| Crystal | Symmetry | System | Method | Remark | Result |
|---|---|---|---|---|---|
| Hf$_{4}$SiN$_{2}$ | Cmcm | In atom occupying a Si lattice site (In$_{\mathrm{Si}}$), substituted fraction x = 1/4 | MACE-MPA-0 (machine-learned potential) | - | energy of substitution 2.09 eV |
| Pt$_{2}$S$_{2}$SeTe | Cm | - | HSE06+D3(BJ) | - | electronic DOS in a window of about ±0.4 eV centered on the Fermi energy 0.096 states/eV per atom |
| BaHfP2 | R-3m | (11-20) surface, 7.8 Å film | HSE06 | - | E$_{vac}$ − E$_{VBM}$ 3.62 eV |
| W$_{7}$Co$_{6}$ | R-3m | - | PBEsol | - | volume per atom 12.9 Å^3/atom |
| Ta$_{2}$NbVN$_{4}$ | P-6m2 | (11-20) facet, 5.8 Å thick layer | r²SCAN | - | workfunction 4.24 eV |
| Ca$_{2}$Pd$_{2}$Au$_{3}$ | C2/m | (110) facet, 12.0 Å thick layer | r²SCAN+SOC | - | surface energy per unit area 1.12 J m⁻² |
| AuCu2Zn | Pmm2 | (110) surface, 10.8 Å film | vdW-DF-C09 | - | electronic DOS in a window of about ±0.2 eV centered on the Fermi energy 0.334 states/eV per atom |
| InGa4P2N2Sb | Cm | - | PET-OMat-S (machine-learned potential) | - | heat of formation -0.16 eV/atom |
| Mn$_{3}$Ge | P6$_{3}$/mmc | (10-11) facet, 15.0 Å thick layer | HISS | doubtful | workfunction 3.90 eV |
| ScRuPtSn | I-4m2 | (100) facet, 8.6 Å thick layer | optB88-vdW | - | electronic DOS in a window of about ±0.2 eV centered on the Fermi energy 0.481 states/eV per atom |
| HfFeRhAl | F-43m | (110) facet, 6.5 Å thick layer | HSE06 | - | electronic DOS in a window of about ±0.2 eV centered on the Fermi energy 0.349 states/eV per atom; spin polarization around the Fermi energy 7.45 %; maximum atom-resolved spin moment 2.614 μB |
| LaPtGe$_{3}$ | I4mm | Hf atom occupying a La lattice site (Hf$_{\mathrm{La}}$), substituted fraction x = 1/5 | PET-OMat-S (machine-learned potential) | - | energy of substitution 3.15 eV |
| Pb$_{5}$Sn$_{2}$Se$_{7}$ | Immm | neutral Sn-on-Se antisite (Sn$_{\mathrm{Se}}$) (site 4 of 4), supercell size: 28 atoms, reference: pure elements | LDA | doubtful: it includes the strain energy of another functional's geometry | E$_{f}$ 2.28 eV |
| Ta5Nb3N12 | Pm | - | r²SCAN | - | heat of formation -1.20 eV/atom |
| Mg$_{2}$GaGe | P2$_{1}$/m | neutral Ge-site vacancy (V$_{\mathrm{Ge}}$), 32-atom supercell | r²SCAN+rVV10 | - | electronic DOS in a window of about ±0.4 eV centered on the Fermi energy 0.240 states/eV per atom |
| Zr$_{3}$PtNi$_{2}$Zn$_{3}$ | P-62m | (10-10) facet, 6.0 Å thick layer | r²SCAN | - | electronic DOS in a window of about ±0.2 eV centered on the Fermi energy 0.932 states/eV per atom |
| IrNi$_{2}$ | I4/mmm | (001) facet, 5.1 Å thick layer | r²SCAN | doubtful | electronic DOS in a window of about ±0.2 eV centered on the Fermi energy 1.824 states/eV per atom |
| RbBr$_{2}$Cl | Cm | (010) facet, 12.8 Å thick layer | PBEsol | - | mean distance to the closest neighbouring atom 2.664 angstrom; shortest interatomic distance 2.416 angstrom |
| V$_{2}$AlN | P6$_{3}$/mmc | neutral Al-on-vanadium antisite (Al$_{\mathrm{V}}$), 32-atom supercell | PBEsol | - | electronic DOS in a window of about ±0.4 eV centered on the Fermi energy 0.664 states/eV per atom |
| Ba$_{2}$CaPt$_{7}$B$_{2}$ | C2/m | neutral Ca-on-Pt antisite (Ca$_{\mathrm{Pt}}$) (13-fold site), 36-atom supercell | r²SCAN | - | electronic DOS in a window of about ±0.4 eV centered on the Fermi energy 0.281 states/eV per atom |
| Cd$_{2}$ZnS$_{2}$Te | Imm2 | (010) facet, 8.4 Å thick layer | HSE06 | - | mean distance to the closest neighbouring atom 2.476 angstrom; height difference between the highest and lowest nuclei in the film 6.865 angstrom; shortest interatomic distance 2.341 angstrom |
| Ti$_{3}$Nb$_{3}$Rh$_{4}$Cu$_{4}$Al$_{2}$ | Fmm2 | - | PBEsol | - | calculated band gap 0.00 eV |
| Y$_{2}$ZrInC | P4/mmm | Cd atom occupying an In lattice site (Cd$_{\mathrm{In}}$), substituted fraction x = 1/6 | MVS | - | electronic DOS in a window of about ±0.4 eV centered on the Fermi energy 0.399 states/eV per atom |
| Zn$_{4}$S$_{2}$SeTe | Pm | Al atom occupying a Zn lattice site (Al$_{\mathrm{Zn}}$) (next to 3 S and 1 Se), -2.4% biaxial strain in the (001) plane ({10-10} of the parent hexagonal lattice), 6.25% Al doping | HSE06 | - | calculated largest energy gap near the Fermi level 1.313 eV; calculated occupied-unoccupied gap 0.000 eV |